{"compound": "RhCoAl2", "space_group": "Fm-3m", "method": "DFT-PBEsol", "bulk modulus [GPa]": 202}
{"compound": "IrRuBaGe₂", "space_group": "I4̄m2", "method": "hybrid DFT (HSE06)", "bulk modulus [GPa]": 75}
{"compound": "AlMgBa", "space_group": "I4/mmm", "method": "PET-OMAD-S (machine-learned potential)", "bulk modulus [GPa]": 25}
{"compound": "Y3ZnAlIn", "space_group": "I4/mmm", "method": "PET-OMat-S (machine-learned potential)", "bulk modulus [GPa]": 60}